Simulation summary

transition-state theory on rev-vdW-DF2//r2SCAN+rVV10 predicts that tetrakis(dimethylamido)titanium adsorbed on Cu₂O(100) with bridging OH at an areal density of 5.6/nm², standing in for copper's native oxide (simulation cell cross-section 1.43 nm²) (remark: not checked against measurements) has an Arrhenius activation energy for molecular desorption (250 °C) of 0.82 eV, a common logarithm of k_des in s⁻¹ for the molecularly adsorbed species leaving intact at 150 °C of 9.2, a common logarithm of k_des in s⁻¹ for the molecularly adsorbed species leaving intact at 250 °C of 11.0, a common logarithm of k_des in s⁻¹ for the molecularly adsorbed species leaving intact at 350 °C of 12.3 and a common logarithm of k_des in s⁻¹ for the molecularly adsorbed species leaving intact at 450 °C of 13.2.

DFT-HSE06 predicts that Cl at a substitutional site in C (carbon) (Fd-3m) (charge +2, spin 1/2, about C3v symmetry, nucleus: C with 3 C at 1.48 Å and 1 Cl at 2.05 Å, with the most spin) has a ¹³C hyperfine A-tensor eigenvalue closest to zero of 58.6 MHz, a ¹³C hyperfine tensor eigenvalue with the second-largest absolute value of 58.6 MHz, a ¹³C hyperfine tensor eigenvalue with the largest absolute value of 275 MHz and a core contribution to A_iso(¹³C) of -86.9 MHz.

DFT-r2SCAN gives interstitial Li at the antiphase boundary on (110) in AlAs (F-43m) (after sliding sideways from the ideal structure, charge +1) a distance between lithium and its closest atom at the energetically most favorable site in the fault of 2.501 Å and a nearest-neighbor distance of Li far from the fault of 2.48 Å.

HSE06 at r2SCAN's lattice gives Nb on Hf's site next to Si on Hf's site in monoclinic HfO2 (P21/c) (charge +1, C1 symmetry, local vibrational mode: the 2nd highest of 2, mainly a stretch of O-Si) (remark: its lab check passed, but had no case like this; may lie within the host's longitudinal optical band) a harmonic frequency of 872 cm⁻¹.

DFT (LDA) predicts that Mg-doped tetragonal (P42/nmc) ZrO₂ with Mg on 9.38% of cation sites and compensating vacancies on 4.69% of O sites (σ = 0, single SQS configuration, Zr₂₉Mg₃O₆₁) (remark: not checked against measurements) has a calculated band gap (counting any defect levels) of 3.90 eV.

r2SCAN+rVV10 predicts that Ta on Al(111) in pseudomorphic registry (3-layer film) has a work function, φ of 5.28 eV, a min. distance, first deposited layer to substrate aluminum atoms of 2.84 Å, an abs(ms) per atom in the topmost layer, Hirshfeld partitioning of 0.00 Bohr magnetons and a d-band center of the top layer relative to the Fermi level of 1.15 eV.

r2SCAN+rVV10 predicts that the reaction Si-H* + AlMe3 → Si-AlMe2* + CH4 (ligand exchange on a hydrogen-ended surface) on H-passivated Si(111) with a single H on every outermost Si atom (slab area 1.15 nm² per cell) has a post-reaction bond distance R(Al-Si) of the newly formed bond of 2.47 Å.

DFT-r2SCAN gives an O atom (bonded to 1 In and 2 Zn; 3.31 Å from the defect) at interstitial H (charge -1; as a hydroxyl; nearest metals Ga at 2.5 Å, Zn at 2.7 Å, In at 2.8 Å, Ga at 3.4 Å and Zn at 3.6 Å) in amorphous mixed oxide of indium, gallium and zinc in the atomic proportions 1:1:4 (remark: such values missed their lab check; a learned potential made the glass; metals trap two of the electrons, and in HSE06 such forms are almost never as stable as charge +1; includes a lasting rearrangement of the glass) an oxygen-17 quadrupolar coupling C_Q of 4.08 MHz and an asymmetry parameter η of the electric field gradient tensor of 0.31.

r2SCAN-D4//ωB97X-D3(BJ) gives the gas-phase dissociation Ti(SiH3)(OMe)3 → Ti(SiH3)(OMe)2 + OCH3 (remark: not checked against measurements) a D_0 of 4.44 eV.

scalar-relativistic MP2 gives an isolated Ni⁰–Rb⁰ atom pair (lowest electronic state found, relative to the separated-atom limit) (remark: not checked against measurements) a pair potential V(r) at r = 0.35 Å of 4590.6 eV, a pair potential V(r) at r = 0.4 Å of 3176.0 eV, a pair potential V(r) at r = 0.45 Å of 2284.0 eV, a pair potential V(r) at r = 0.5 Å of 1667.6 eV, a pair potential V(r) at r = 0.6 Å of 934.4 eV and a pair potential V(r) at r = 0.7 Å of 539.0 eV.

HSE06 on r2SCAN geometries gives an O atom (bonded to 1 In and 2 Ga; 2.67 Å from the defect) at an O vacancy holding one H (charge +1; as H on metal; the missing O was bonded to 2 In and 1 Ga; nearest metals Ga at 1.9 Å, In at 2.1 Å, In at 2.5 Å, Ga at 3.3 Å and In at 3.7 Å) in low-density a-InGaZnO₄ (ρ = 4.75 g/cm³) (remark: such values missed their lab check; a learned potential made the glass) an oxygen-17 quadrupolar coupling C_Q of 5.57 MHz.

ωB97M-V/C-PCM//B3LYP-D4 with no outer waters and a literature proton hydration energy predicts that the aqueous half-reaction [Ti(OH)4(H2O)2] + e⁻ ⇌ [Ti(OH)4(H2O)]⁻ + H2O (remark: the same calculation in ωB97M-V/SMD missed its lab check) has a standard redox potential (vs. SHE) of -1.04 V.

scalar-relativistic MP2 predicts that an isolated O⁰–P⁰ atom pair (lowest electronic state found, relative to the separated-atom limit) (remark: not checked against measurements) has a pair potential V(r) at r = 0.1 Å of 9044.5 eV, a pair potential V(r) at r = 0.125 Å of 6354.8 eV, a pair potential V(r) at r = 0.15 Å of 4703.7 eV, a pair potential V(r) at r = 0.2 Å of 2834.6 eV, a pair potential V(r) at r = 0.25 Å of 1817.6 eV and a pair potential V(r) at r = 0.3 Å of 1206.5 eV.

DFT-PBEsol gives AlNb₂C MAX phase (remark: not checked against measurements) an aa component of the squared intraband plasma frequency, (ħω_p,aa)² of 28.6 eV² and a ħ²ω_p² (Drude, E ∥ c) of 6.37 eV².

transition-state theory on optB88-vdW//r2SCAN+rVV10 gives tetrakis(dimethylamido)hafnium adsorbed on a full inhibitor layer of bis(dimethylamino)dimethylsilane (bound by SiMe2(NMe2)2 + 2 H* → SiC4H13N* + C2H7N; 2.0 per nm²) on amorphous WO₃ with 4.1 OH/nm² (model of the native oxide on W) (simulation cell cross-section 1.46 nm²) (remark: not checked against measurements; one patch of a glass that a learned potential made; other bonds change too; with estimated vibrations) an Arrhenius activation energy for molecular desorption (250 °C) of 0.89 eV, a common logarithm of k_des in s⁻¹ for the molecularly adsorbed species leaving intact at 150 °C of 8.5, a common logarithm of k_des in s⁻¹ for the molecularly adsorbed species leaving intact at 250 °C of 10.5 and a common logarithm of k_des in s⁻¹ for the molecularly adsorbed species leaving intact at 350 °C of 11.9.

rev-vdW-DF2 on r2SCAN+rVV10 geometries gives one NH3 molecule in SiO₂ glass of ordinary density modelled by the bond-switching method (closest guest–host pair H···O at 2.33 Å, in one cell's bottleneck, bounded by a ring of 9 Si plus 9 O and centred 2.46 Å from the nearest atom of the glass without the guest) (remark: not checked against measurements; the glass is a bond-switching model) a permeation barrier (highest point on the lowest-barrier path through the glass, relative to the free gas) of 0.18 eV and a migration barrier from the lowest-energy site to the highest saddle point on the most favorable path through the glass of 0.79 eV.

ωB97X-D3(BJ) gives an intermediate formed when CuI undergoes gas-phase ligand exchange with BH₃ to yield CuH and BH₂I (on the singlet surface but off the reaction path, with the old bonds as well as the new) a r_Cu–I (bond cleaved in the reaction) of 2.43 Å, a Mayer bond order of the Cu–I bond broken in the reaction of 0.74, a r_B–H (bond cleaved in the reaction) of 1.30 Å, a Mayer bond order of the B–H bond broken in the reaction of 0.62, a r_Cu–H (bond formed during the reaction) of 1.67 Å and a MBO(Cu–H) for the bond formed during the reaction of 0.36.

RPBE//rev-vdW-DF2 predicts that the reaction CCHCHCCCHO* → CCHCHCCCO* + H* on Mo(111) (remark: not checked against measurements) has an energy change of the surface reaction, each species adsorbed on its own of -0.32 eV.

HSE06 on r2SCAN+rVV10 geometries gives rutile TiO2 with 1 Hf for Ti in 8 formula units ((001) film at -2% biaxial strain, space group C2/m) (remark: not checked against measurements) a calculated band gap of 3.57 eV.

RPBE//rev-vdW-DF2 predicts that CNH₂ on Al-terminated RuAl(100) (remark: the same calculation in rev-vdW-DF2 missed its lab check) has a reaction energy to form it from the gases CH₄, NH₃ and H₂ of 2.86 eV.

r2SCAN with spin–orbit coupling + Boltzmann transport with a constant mean free path predicts that Mo₂SbS₂ (P2₁/m) (r2SCAN-relaxed structure, b < a < c) (remark: the same calculation in r2SCAN missed its lab check; so anisotropic that a polycrystal's value can lie far from the mean) has a single-band carrier concentration at 295 K from the absolute value of the mean RH of 1.46 ×10²² cm⁻³ and a Hall mobility at 295 K divided by the mean free path in nm of 1.52 cm2/V·s.

rev-vdW-DF2 predicts that an ordered monolayer of the thiol C6H5F9S (R-SH → RS* + ½ H2, R = 1H,1H,2H,2H-perfluorohexyl) on bare W(110) (2.83 molecules per nm², 1 per cell) (remark: this kind of calculation missed its lab check; such changes were mostly too negative) has a work function shift relative to the uncoated surface of -0.23 eV.

HSE06 on r2SCAN geometries predicts that crystalline germanium (Fd-3m) with 8.1×10²⁰ cm⁻³ of arsenic impurities occupying 1.85% of the lattice sites (periodically doped with neutral impurities, r2SCAN cell parameters from before doping, excluding SOC, CB edge read at the L point) (remark: this method missed its lab check; the sampled k-points may miss some valleys) has an increase in the optical gap ΔEg,opt (undoped host, equal electron density in jellium) of 0.474 eV, an optical effective mass for the same electron doping modelled by a uniform neutralising background instead of dopants of 0.175 mₑ and a bare free-carrier plasmon energy of the impurity-free host with the same number of added electrons in jellium of 2.53 eV.

r2SCAN-D4//ωB97X-D3(BJ) predicts that the gas-phase dissociative ionization e⁻ + SiH2(NiPr2) → SiH(NiPr2)⁺ + H + 2 e⁻ (remark: not checked against measurements) has a minimum energy thermochemically required for the reaction at 0 K of 9.76 eV.